DFT results

Within r2SCAN ΔSCF on r2SCAN+rVV10 geometries, an N atom (in C6H18N3Zr; bonded to 2 C and Zr; one of 2 alike) of the adsorbed product of the step N-Zr(NEtMe)3* + NH3 → N-Zr(NH2)(NEtMe)2* + HNEtMe (earlier: Zr(NEtMe)4 binds at N-H and loses NEtMe as HNEtMe) on (0001) face of beta-Si3N4 bearing 6.0 NH2 and 6.0 NH species per square nanometre (coverage 0.67 per nm²) (remark: not checked against measurements; the product may have lower forms) is found to have a core-level N 1s binding-energy shift (relative to N bonded to 2 C and Zr in gaseous Zr(NEtMe)4) of -1.60 eV, an initial-state part of the N 1s shift (relative to N bonded to 2 C and Zr in gaseous Zr(NEtMe)4) of -0.86 eV and a final-state (screening) part of the N 1s shift (relative to N bonded to 2 C and Zr in gaseous Zr(NEtMe)4) of -0.74 eV.
Within harmonic transition-state theory on optB88-vdW//rev-vdW-DF2, TaI5* + Si* → TaI4* + SiI* on TaSi2(10-12) (Si termination, precovered with 11.8 Si per nm²) (1.53 nm² cell) (remark: the same calculation in rev-vdW-DF2 missed its lab check on clean surfaces' barriers; an adsorbed state may be short-lived; the surface itself rearranges; the barrier may be too high, as the path starts above the reactants' lowest state; may be too fast, as any rise to the separated fragments isn't counted) is found to have a log10 of the forward rate constant in s⁻¹ (200 °C, per site at unit coverages) of 3.7, a log10 of the forward rate constant in s⁻¹ (300 °C, per site at unit coverages) of 5.2 and a log10 of the forward rate constant in s⁻¹ (400 °C, per site at unit coverages) of 6.3.